the aqueous cleavage of the Si-H bond of SiH(SiH3)2-H (a cluster model of silicon) by water, 4 further explicit waters, in pure water, associative path
functional: ωB97M-V/C-PCM//B3LYP-D4
remark: this method missed its lab check; in ωB97M-V/SMD it lies below a neighboring minimum, so is no barrier from that side
Gibbs energy of the first transition state relative to the separated reactants (Si-O forms and 2 H transfers, 25 °C): 125.1 kJ/mol

aqueous cleavage of the Si-Si bond of Si(SiH3)(PH2)(OH)-SiH3 (a cluster model of silicon with phosphorus) by water, associative mechanism, in pure water, 3 extra water molecules treated explicitly
functional: ωB97M-V/C-PCM//B3LYP-D4
remark: this method missed its lab check; in ωB97M-V/SMD it lies below a neighboring minimum, so is no barrier from that side
Gibbs energy of the first transition state relative to the separated reactants (Si-O forms and 2 H transfers, 25 °C): 102.8 kJ/mol

Si–Si bond breaking by H3PO4 attack on Si(SiH3)F2-SiH3 in water (cluster model for Si), plus 3 explicit H2O, etchant conc. 1 M, proceeding associatively
functional: ωB97M-V/C-PCM//B3LYP-D4
remark: this method missed its lab check; in ωB97M-V/SMD it lies below a neighboring minimum, so is no barrier from that side; the vibrations don't confirm a saddle
Gibbs energy of the first transition state relative to the separated reactants (Si-O forms, 25 °C): 21.8 kJ/mol

hydrolysis of the Ge-Ge bond in Ge(GeH3)2(OH)-GeH3 (a cluster model of germanium) in aqueous solution, in neat water with 3 additional explicit waters, direct route without adduct formation
functional: ωB97M-V/SMD//B3LYP-D4
remark: this method missed its lab check; no saddle was found, so a constrained structure stands in for it
Gibbs energy of the first transition state relative to the separated reactants (Ge-O forms and Ge-Ge breaks, 25 °C): 142.4 kJ/mol